DFT results

Li9Si4 [P63/mmc, no. 194] | r2SCAN (remark: doubtful: it includes the strain energy of another functional's geometry) | enthalpy of formation: -0.3 eV atom⁻¹
hcp titanium, substitutional Hf, 4.17% Hf | revPBE | N(E) within ~0.4 eV of EF: 1.161 states/eV per atom
CuAs2 [Pnnm, no. 58] | PBE | V/N: 18 Å³/atom
AgHf2Sb3 [P-4m2, no. 115], Y-for-Hf substitution, 1 in 8 | PBEsol | energy of substitution: -0.8 eV
Co3Cu3Cd2N2 [P-4m2, no. 115], Mn-for-Cu substitution (site 2 of 2), 16.7% Mn | r2SCAN | N(E) within ~0.4 eV of EF: 0.401 states/eV per atom | spin polarization near EF: -39.37 % | cell spin magnetic moment: 9.54 μB | maximum site-projected spin moment: 2.852 μB
AcN (actinium mononitride) [P63mc, no. 186], La-for-Ac substitution, 1 in 18 | PBEsol | energy of substitution: -0.4 eV
beta-silver(I) telluride(010) surface [P21/c, no. 14], 4.4 Å film | LDA | computed energy gap: 0.2 eV; vs lab value: bulk Ag2Te (α, monoclinic, P21/c): band gap 0.1 eV
Ga2NAs(11-20) surface [P3m1, no. 156], 5.4 Å film | PBEsol | computed energy gap: 0.5 eV
Al4Ga2NP2As3 [Cm, no. 8] | LDA | enthalpy of formation: -0.5 eV atom⁻¹
MnFe2Co2Ni7 [P2/m, no. 10] | r2SCAN | N(E) within ~0.4 eV of EF: 0.576 states/eV per atom | spin polarization near EF: -46.75 % | maximum site-projected spin moment: 3.446 μB | excess enthalpy over a mechanical mixture of P2/m Mn3Co2Ni7 and P2/m Fe3Co2Ni7: 1.909 meV per atom
vacancy-ordered double perovskite caesium hexachloromolybdate(IV) [Fm-3m, no. 225], (111) surface plane, 18.4 Å film | PBE | N(E) within ~0.2 eV of EF: 0.781 states/eV per atom | spin polarization near EF: 100 % | maximum site-projected spin moment: 1.343 μB
PbI2 (lead diiodide) [Cmce, no. 64], freestanding sheet, 2 layers | rev-vdW-DF2 | ionization energy: 6.4 eV